First-principles data

Zn₂MgF₆(101̄0) slab (space group P3̄1m), film 13.3 angstroms in thickness
functional: DFT (r2SCAN)
electron affinity: 2.91 eV

BeHgS2 (space group Pmn21), (010) surface, 15.3 Å film
functional: TM
electron affinity: 4.06 eV